First-principles data

Task: estimate the r2SCAN+rVV10 result for the bcc W(110) / one sheet of graphene / fcc Cu(111) junction (listed from the bottom up, matched at 7:9:9 surface cells, strained by up to 2.6%, each crystal's close-packed rows turned from the last one's by 6° then 0°, taking the sheet's zigzag rows) (remark: an idealized interface).
Answer: Bader charge transfer per unit area, bottom W (positive when this W donates electrons) 4.0 e/nm², net Bader charge per area of the graphene -4.6 e/nm² and net charge per unit area of the top Cu from Bader analysis 0.7 e/nm²

Q: What does r²SCAN give for the bcc W(110) / C54 TiSi2(001) junction (listed from the bottom up, matched at 11:4 surface cells, strained by up to 1.7%, each crystal's close-packed rows turned from the last one's by 12°, with a the shortest axis and c the longest) (remark: an idealized interface)?
A: The Bader charge transfer per unit area, bottom W (positive when this W donates electrons) is -0.1 e/nm² and the net Bader charge per unit area on the top TiSi₂ is 0.1 e/nm².